thermal ALD MoSi2 (substrate: hexagonal MoSi2(10-11), termination: Si, pulse order: Mo(C6H6)2, SiH3N(CH3)2), doses: 10 Pa for 2 s then 100 Pa for 10 s, with 5 s purges
functional: a mean-field microkinetic model on RPBE//rev-vdW-DF2 (worse than guessing on published processes)
remark: this model missed its lab check; the model has no sink for the precursor's carbon, so any that stays limits growth; no growth of MoSi2; that may be false, as this functional puts deposition too far uphill
net growth per cycle of molybdenum at a deposition temperature of 400 °C: 0.00 atoms/nm²
net growth per cycle of silicon at a deposition temperature of 400 °C: 0.00 atoms/nm²

thermal ALD of Mo on Mo(110) from MoH2Cp2, then O3, then H2, doses: 10 Pa for 2 s then 100 Pa for 10 s then 100 Pa for 10 s, with 5 s purges
functional: a mean-field microkinetic model on RPBE//rev-vdW-DF2 (worse than guessing on published processes)
remark: this model missed its lab check; the precursor already loosens a ligand as it lands; the model has no sink for the precursor's carbon, so any that stays limits growth; saturation is unsure, as dense layers rebuild the surface; no growth of Mo, with solid Mo4O11 favoured; that may be false, as this functional puts deposition too far uphill
net growth per cycle of molybdenum at a deposition temperature of 100 °C: 0.00 atoms/nm²